Computed values

formula, symmetry, method, result
ordered Mg0.75Hg0.25O, P-6m2, BEEF-vdW, shear modulus (Hill average) 20.58 GPa; Young's modulus (Hill average) 57.72 GPa; elastic constant C11 141.5 GPa; elastic constant C12 128.7 GPa; elastic constant C13 67.16 GPa; elastic constant C33 113.5 GPa
Mg3Te2S, Cm, r²SCAN+D3(BJ), shear modulus (Hill average) 8.84 GPa; Young's modulus (Hill average) 23.45 GPa; highest zone-centre vibration of the computed cell 342.8 cm⁻¹; energy of mixing from MgTe and MgS in the R-3m structure 34.22 meV/atom; Poisson's ratio (Hill average) 0.326
TaCo2Sb2, P-3m1, PET-OMat-S (machine-learned potential), shear modulus (Hill average) 17.71 GPa; Young's modulus (Hill average) 43.93 GPa; elastic constant C11 151.7 GPa; elastic constant C12 40.75 GPa; elastic constant C13 -8.34 GPa; elastic constant C33 21.60 GPa
Sn3Pb5O12, P1, MACE-MPA-0 (machine-learned potential), shear modulus (Hill average) 35.37 GPa; Young's modulus (Hill average) 90.32 GPa; highest zone-centre vibration of the computed cell 559.0 cm⁻¹; energy of mixing from Pb2O3 and Sn2O3 in the P21/c structure -62.68 meV/atom; Poisson's ratio (Hill average) 0.277; longitudinal speed of sound in a polycrystal 3.683 km/s
GePtO4, Cmmm, MACE-MPA-0 (machine-learned potential), shear modulus (Hill average) 77.94 GPa; Young's modulus (Hill average) 203.9 GPa; Poisson's ratio (Hill average) 0.308; longitudinal speed of sound in a polycrystal 5.718 km/s; transverse speed of sound in a polycrystal 3.010 km/s; elastic Debye temperature 455.1 K
TaNiCu, P-6m2, MACE-MPA-0 (machine-learned potential), shear modulus (Hill average) 72.73 GPa; Young's modulus (Hill average) 193.1 GPa; elastic constant C11 303.5 GPa; elastic constant C12 143.6 GPa; elastic constant C13 115.9 GPa; elastic constant C33 325.3 GPa
In2SSe2, R-3m, LDA, shear modulus (Hill average) 20.93 GPa; Young's modulus (Hill average) 54.06 GPa; elastic constant C11 105.2 GPa; elastic constant C12 43.73 GPa; elastic constant C13 24.28 GPa
Ba2Mg2Sb2O, P6_3/mmc, PET-OMat-S (machine-learned potential), shear modulus (Hill average) 23.43 GPa; Young's modulus (Hill average) 58.64 GPa; elastic constant C11 69.89 GPa; elastic constant C12 33.06 GPa; elastic constant C13 22.10 GPa; elastic constant C33 62.20 GPa
Ag2ZnGeSe2Te2, C2, GGA-PBEsol, shear modulus (Hill average) 16.03 GPa; Young's modulus (Hill average) 43.64 GPa; Poisson's ratio (Hill average) 0.361; longitudinal speed of sound in a polycrystal 3.523 km/s; transverse speed of sound in a polycrystal 1.644 km/s; elastic Debye temperature 184.1 K
Hg4Be3Se2Te5, R3m, GGA-PBEsol, shear modulus (Hill average) 17.64 GPa; Young's modulus (Hill average) 47.23 GPa; elastic constant C11 65.93 GPa; elastic constant C12 34.49 GPa; elastic constant C13 36.29 GPa; elastic constant C33 104.6 GPa
TiNi2, Fd-3m, SevenNet-0 (machine-learned potential), shear modulus (Hill average) 61.57 GPa; Young's modulus (Hill average) 164.8 GPa; elastic constant C11 220.7 GPa; elastic constant C12 144.0 GPa; elastic constant C44 84.55 GPa; Poisson's ratio (Hill average) 0.338
CsK2P, Fm-3m, PET-MAD-S 1.6 (machine-learned potential), shear modulus (Hill average) 7.62 GPa; Young's modulus (Hill average) 20.19 GPa; elastic constant C11 26.99 GPa; elastic constant C12 15.25 GPa; elastic constant C44 9.08 GPa; Poisson's ratio (Hill average) 0.324
CsKTe, F-43m, GGA-PBEsol, shear modulus (Hill average) 4.43 GPa; Young's modulus (Hill average) 11.90 GPa; elastic constant C11 20.50 GPa; elastic constant C12 8.78 GPa; elastic constant C44 3.67 GPa
MgBePH, P3m1, GGA-PBEsol, shear modulus (Hill average) 47.20 GPa; Young's modulus (Hill average) 116.4 GPa; elastic constant C11 177.9 GPa; elastic constant C12 70.25 GPa; elastic constant C13 28.16 GPa; elastic constant C33 94.48 GPa
Hf5Cr, P4/mmm, PET-OMat-S (machine-learned potential), shear modulus (Hill average) 34.07 GPa; Young's modulus (Hill average) 91.39 GPa; elastic constant C11 153.5 GPa; elastic constant C12 64.89 GPa; elastic constant C13 76.65 GPa; elastic constant C33 121.5 GPa
BaAgSbSe3, P2_1/m, SevenNet-l3i5 (machine-learned potential), shear modulus (Hill average) 12.79 GPa; Young's modulus (Hill average) 33.92 GPa; Poisson's ratio (Hill average) 0.326; longitudinal speed of sound in a polycrystal 2.922 km/s; transverse speed of sound in a polycrystal 1.484 km/s; elastic Debye temperature 161.6 K